First-principles data

HSE06 gives substitutional Cd on the Mg site (Cd_Mg) in cubic ordered Mg0.25Zn0.75Se (P-43m, no. 215) (alloy with ordered site occupancies) a minimum Cd–Se interatomic distance in charge state 0 of 2.61 angstrom and a displacement of Cd from the lattice site in charge state 0 of 0.01 angstrom.